Calculated properties

| compound | space group | functional | E_f [eV atom⁻¹] |
|---|---|---|---|
| CaSrO2 | I41/amd | r2SCAN+rVV10 | -3.13 |